gas-phase protolysis Ni(acac)2 + CH3CH(CH3)OH → Ni(CH3CH(CH3)O)(acac) + Hacac, Hacac: acetylacetone (enol), acac: acetylacetonate by ωB97X-D3(BJ) (remark: a ground state's spin is unsure) → ΔS_rxn at 298 K and 1 bar 10.6 J/(mol K), ZPE contribution to the enthalpy of reaction 0.6 kJ mol⁻¹
gas-phase abstraction step Cu(iPr-AMD) + OH → Cu(CH3CH(CH3)NC(CH3)NC(CH3)CH3) + H2O, iPr-amd: N,N'-diisopropylacetamidinate by ωB97X-D3(BJ) → ΔS_rxn at 298 K and 1 bar 7.6 J/(mol K)
gas-phase abstraction SiH(N(CH3)2)3 + CH3 → SiH(N(CH2)(CH3))(N(CH3)2)2 + CH4 by ωB97X-D3(BJ) → ΔS_rxn at 298 K and 1 bar 3.8 J/(mol K), ZPE contribution to the enthalpy of reaction 4.3 kJ mol⁻¹
homogeneous gas-phase protolytic reaction between SiH(CH3)3 and HBr producing SiBr(CH3)3 and H2 by ωB97X-D3(BJ) → ΔS_rxn at 298 K and 1 bar -26.2 J/(mol K), ZPE contribution to the enthalpy of reaction -7.4 kJ mol⁻¹
gas-phase silylation Mo(CH2CHCH2)Cp(CO)2 + Si2Cl6 → Mo(SiCl3)Cp(CO)2 + SiCl3CH2CHCH2 by ωB97X-D3(BJ) (remark: an atom bridges the metal and another atom in the product) → ΔS_rxn at 298 K and 1 bar 34.3 J/(mol K), ZPE contribution to the enthalpy of reaction -2.6 kJ mol⁻¹
gas-phase reaction of Ir(acac)(cod) with CH3CH2I to give Ir(C2H5)(acac)(cod)I, acac: acetylacetonate, cod: 1,5-cyclooctadiene by ωB97X-D3(BJ) → ΔS_rxn at 298 K and 1 bar -200.8 J/(mol K), ZPE contribution to the enthalpy of reaction 10.3 kJ mol⁻¹
bimolecular gas-phase insertion step SiHCl + RhCl(CO)2 → Rh(SiHCl2)(CO)2 by ωB97X-D3(BJ) (remark: an atom bridges the metal and another atom in the product) → ΔS_rxn at 298 K and 1 bar -172.5 J/(mol K), ZPE contribution to the enthalpy of reaction 9.8 kJ mol⁻¹
the gas-phase abstraction Ni(dmap)2 + CH3 → Ni(CH3N(CH3)CH2C(CH3)O)(dmap) + CH4, dmap: 1-dimethylamino-2-propoxide by ωB97X-D3(BJ) → ΔS_rxn at 298 K and 1 bar 37.4 J/(mol K), ZPE contribution to the enthalpy of reaction -1.9 kJ mol⁻¹